DFT results

Bi2In2GaSbSe9 in Cm, no. 8 | HSE06+D3 (remark: doubtful: the cell and its end members may not have kept one structure) | mixing energy relative to Bi2In2Sb2Se9 and Bi2In2Ga2Se9 in the C2/m structure -0.921 meV atom⁻¹